Calculated properties

When SrLaAuS3 in Cmcm is calculated with r²SCAN + SOC, the undoped Seebeck coefficient with scattering by density of states (900 K) is -1039 μV/K. When CaAg₂F₆ in P-1 is calculated with r²SCAN+rVV10 shifted to the HSE06 gap, the onset of direct absorption at 1 per μm is 2.94 eV, the calculated onset above band gap is 0.09 eV, the onset of direct absorption at 10 per μm is 3.00 eV, the direct absorption at 589 nm is 0.00 per μm and the efficiency of an ideal solar cell 0.5 μm thick by direct absorption is 5.2 %. We ran HSE06 + SOC on CdAl₄P₄Se in R3m and found that its undoped conductivity over relaxation time (a, 900 K) is 1.3e-05 ×10¹⁸ per Ω m s and its undoped conductivity over relaxation time (c, 900 K) is 4.5e-06 ×10¹⁸ per Ω m s. We ran HSE06 + SOC on free holes in Ca(HF₂)₂ (calcium hydrogen difluoride) in Fddd (remark: The holes are so heavy that they may hop rather than move in bands, which the calculation assumes) and found that its Seebeck coefficient at 900 K (doping 1e+18 per cm³) is 923 μV/K, its Seebeck coefficient at 900 K (doping 1e+19 per cm³) is 724 μV/K, its Seebeck coefficient at 900 K (doping 1e+20 per cm³) is 526 μV/K and its Seebeck coefficient at 900 K (doping 1e+21 per cm³) is 330 μV/K. We ran HSE06 on SrLaRh₂O₆ in Imm2 and found that its sizes of the largest moments within atomic spheres (Rh) is 0.55 μB. We ran r2SCAN on PdPt₂Ga₂ in R-3m and found that its field gradient Vzz (Pt) is 3.62 ×10²¹ V/m² and its field gradient's asymmetry (Pt) is 0.00. We ran r2SCAN on Cu₆NiGeS₈ in F-43m and found that its Curie Weiss temperature is 2.2 K. When CuAlTeS in Cc is calculated with r2SCAN (remark: signs depend on the cell's orientation), the ions' part of the Pockels coefficient (r23) is -0.20 pm/V and the ions' part of the Pockels coefficient (r13) is 0.29 pm/V.